## ordered SnSi0.5Ge1.5N4 (space group Pm)
PET-OMAD-S (machine-learned potential) results
ΔE_f: -0.2 eV atom⁻¹

## Ga3AlP3As (space group R3m)
DFT-PBE results
remark: doubtful: it includes the strain energy of another functional's geometry
ΔE_f: -0.4 eV atom⁻¹

## Ga1 Nb1 S2 Se2 (space group Pm)
PBE+D3(BJ) results
ΔE_f: -0.7 eV atom⁻¹

## Pd2Pt2SiGe3 (space group Pm)
DFT (LDA) results
ΔE_f: -0.5 eV atom⁻¹

## C4 Si3 Ti1 (space group P3m1)
TPSS results
remark: doubtful: it includes the strain energy of another functional's geometry
ΔE_f: -0.3 eV atom⁻¹

## ordered K0.5Li0.5BiAlTaO6 (space group I4mm)
DFT-PBE results
ΔE_f: -2.3 eV atom⁻¹

## Co3 Re1 (space group Imm2)
DFT-PBE results
ΔE_f: 0.1 eV atom⁻¹

## InAlO3 (space group Imma)
SevenNet-l3i5 (machine-learned potential) results
ΔE_f: -2.2 eV atom⁻¹

## ordered Mg0.5Cd0.5SiAs2 (space group I-4)
DFT-PBEsol results
ΔE_f: -0.2 eV atom⁻¹

## CoAl6 (space group C2/m)
MACE-MPA-0 (machine-learned potential) results
ΔE_f: -0.1 eV atom⁻¹

## γ-Ge3N4
revPBE results
ΔE_f: 0.2 eV atom⁻¹
experimental value: Ge3N4 (phase not stated): formation enthalpy -15.7 kcal/mol (298 K)

## CsCl-type RuAl
DFT-PBEsol results
remark: doubtful: it includes the strain energy of another functional's geometry
ΔE_f: -0.6 eV atom⁻¹
experimental value: formation enthalpy -120 kJ/mol, or -0.64 eV/atom

## Hf1 S2 Se1 Sn1 Te1, freestanding sheet
PET-OMAD-S (machine-learned potential) results
ΔE_f: -0.8 eV atom⁻¹

## Hf1 O8 Ru2 Ta1 (space group C2/m)
DFT (r2SCAN) results
ΔE_f: -2.3 eV atom⁻¹

## Ga2 S2 Se1 (space group Cc)
DFT-PBEsol results
ΔE_f: -0.6 eV atom⁻¹

## As1 P5 Ta6 (space group P-62m)
DFT-PBEsol results
ΔE_f: -0.9 eV atom⁻¹

## Bi1 P4 Sb1 Sn2 Sr4 (space group I4mm)
PET-OMat-S (machine-learned potential) results
ΔE_f: -0.7 eV atom⁻¹

## orthorhombic Ag2SO4
DFT (LDA) results
remark: doubtful: it includes the strain energy of another functional's geometry
ΔE_f: -1.0 eV atom⁻¹
experimental value: formation enthalpy -170.5 kcal/mol (II, 298 K)

## Ni3 Pb1 S2 Sn1 (space group R-3m)
DFT (r2SCAN) results
ΔE_f: -0.4 eV atom⁻¹

## AgPtNi2Cd3Sn3 (space group Pm)
DFT-PBE results
ΔE_f: -0.1 eV atom⁻¹

## ordered TaAs0.5P0.5 (space group Imm2)
DFT-PBEsol results
ΔE_f: -0.8 eV atom⁻¹

## ordered Ga0.2Al0.8As (space group Imm2)
DFT (r2SCAN) results
remark: doubtful: it includes the strain energy of another functional's geometry
ΔE_f: -0.6 eV atom⁻¹

## In4 Ni1 (space group Ccce)
DFT (r2SCAN) results
remark: doubtful: it includes the strain energy of another functional's geometry
ΔE_f: -0.1 eV atom⁻¹

## ordered InP0.5As0.5 (space group R3m)
DFT (r2SCAN) results
remark: doubtful: it includes the strain energy of another functional's geometry
ΔE_f: -0.4 eV atom⁻¹

## Mo2S3Te (space group Cm), sheet, 1 layer
PBE+D3(BJ) results
ΔE_f: -0.7 eV atom⁻¹

## Zr2TeSe3, sheet
DFT-PBEsol results
ΔE_f: -1.2 eV atom⁻¹

## beta-GaSe (space group P63/mmc), freestanding sheet, 1 monolayer
DFT (r2SCAN) results
remark: doubtful: it includes the strain energy of another functional's geometry
ΔE_f: -0.7 eV atom⁻¹

## Ni2 Pt1 (space group Immm)
DFT-PBE results
ΔE_f: -0.1 eV atom⁻¹

## C5 Ti8 (space group R-3m)
DFT (r2SCAN) results
ΔE_f: -0.9 eV atom⁻¹

## Cs2Pd3Se4 (space group Fmmm)
SevenNet-0 (machine-learned potential) results
ΔE_f: -0.8 eV atom⁻¹

## ordered SnSi1.5Ge0.5C2 (space group P3m1)
DFT (r2SCAN) results
remark: doubtful: it includes the strain energy of another functional's geometry
ΔE_f: 0.4 eV atom⁻¹

## Au3 P1 S3 (space group R3c)
PET-MAD-S 1.6 (machine-learned potential) results
ΔE_f: -0.1 eV atom⁻¹